Calculated properties

LaFeF6 [Fm-3m], (001) surface, 4.3 Å film | DFT-HSE06 | magnetic moment per atom 0.62 Bohr magnetons per atom
CoMn [Pm-3m, #221] | BLYP | magnetic moment per atom 2.02 Bohr magnetons per atom
La2MnNiO6 [P21/c], (010) surface, 10.8 Å film | BEEF-vdW | magnetic moment per atom 0.50 Bohr magnetons per atom
CrCu$_{2}$Se$_{4}$Si [Fmm2, #42] | DFT-HSE06 | magnetic moment per atom 0.50 Bohr magnetons per atom